Formula; Space group; System; Functional; Remark; Result
zincblende gallium(III) phosphide; -; nearest-neighbor Vac_P–Se_P pair, in the lowest form on its migration path; PBEsol; "a rival form or path lies close; not checked against measurements"; "lowest eigenvalue of the elastic dipole tensor in charge state -2, with the Fermi level at the VBM (positive for lattice expansion) -14.9 eV; middle principal elastic dipole moment at charge -2, Fermi level at VBM (sign convention: positive expands the crystal) 1.2 eV; maximum eigenvalue of the elastic dipole tensor Pij for q = -2 and EF = E_VBM (positive = expansive) 1.9 eV"
alpha-Al2O3; R-3c; Cl on O's site next to N on O's site, in its lowest form at each charge; r²SCAN; not checked against measurements; "lowest eigenvalue of the elastic dipole tensor in charge state +2, with the Fermi level at the VBM (positive for lattice expansion) 13.5 eV; middle principal elastic dipole moment at charge +2, Fermi level at VBM (sign convention: positive expands the crystal) 19.1 eV; maximum eigenvalue of the elastic dipole tensor Pij for q = +2 and EF = E_VBM (positive = expansive) 37.6 eV"
zincblende zinc(II) selenide; F-43m, no. 216; nearest-neighbor Vac_Se–In_Zn pair, in its lowest form at each charge; DD-r²SCAN; not checked against measurements; "lowest eigenvalue of the elastic dipole tensor in charge state +1, with the Fermi level at the VBM (positive for lattice expansion) 0.6 eV; middle principal elastic dipole moment at charge +1, Fermi level at VBM (sign convention: positive expands the crystal) 3.3 eV; maximum eigenvalue of the elastic dipole tensor Pij for q = +1 and EF = E_VBM (positive = expansive) 3.3 eV"
fluorite calcium fluoride; -; nearest-neighbor Vac_F–Vac_F pair, in its lowest form at each charge; DD-r²SCAN; "the supercell may bias an open shell's anisotropy; not checked against measurements"; "lowest eigenvalue of the elastic dipole tensor in charge state -1, with the Fermi level at the VBM (positive for lattice expansion) 4.9 eV; middle principal elastic dipole moment at charge -1, Fermi level at VBM (sign convention: positive expands the crystal) 5.0 eV; maximum eigenvalue of the elastic dipole tensor Pij for q = -1 and EF = E_VBM (positive = expansive) 6.6 eV"
zincblende indium(III) phosphide; -; nearest-neighbor P_In–Cd_In pair, in its lowest form at each charge; r²SCAN; -; "lowest eigenvalue of the elastic dipole tensor in charge state +1, with the Fermi level at the VBM (positive for lattice expansion) -7.1 eV; middle principal elastic dipole moment at charge +1, Fermi level at VBM (sign convention: positive expands the crystal) -6.7 eV; maximum eigenvalue of the elastic dipole tensor Pij for q = +1 and EF = E_VBM (positive = expansive) -6.3 eV"
monoclinic zirconium dioxide; P21/c, no. 14; nearest-neighbor N_O–Ca_Zr pair, in its lowest form at each charge; HSE06; "the supercell may bias an open shell's anisotropy; not checked against measurements"; "lowest eigenvalue of the elastic dipole tensor in charge state +2, with the Fermi level at the VBM (positive for lattice expansion) 6.8 eV; middle principal elastic dipole moment at charge +2, Fermi level at VBM (sign convention: positive expands the crystal) 16.1 eV; maximum eigenvalue of the elastic dipole tensor Pij for q = +2 and EF = E_VBM (positive = expansive) 21.6 eV"
monoclinic gallium(III) oxide; -; nearest-neighbor Zn_Ga–Cl_O pair, in its lowest form at each charge; r²SCAN; not checked against measurements; "lowest principal value of the force dipole tensor at defect charge q = 0 (positive when it dilates the crystal) 10.6 eV; intermediate eigenvalue of the elastic dipole tensor in charge state 0 (positive for lattice expansion) 13.4 eV; maximum eigenvalue of the elastic dipole tensor Pij for q = 0 (positive = expansive) 14.1 eV"
quartz (silicon dioxide); P3221, no. 154; nearest-neighbor Vac_Si–S_O pair, in its lowest form at each charge; HSE06; "depends on the cell's size; not checked against measurements"; "lowest principal value of the force dipole tensor at defect charge q = 0 (positive when it dilates the crystal) -22.5 eV; intermediate eigenvalue of the elastic dipole tensor in charge state 0 (positive for lattice expansion) 2.3 eV; maximum eigenvalue of the elastic dipole tensor Pij for q = 0 (positive = expansive) 3.4 eV"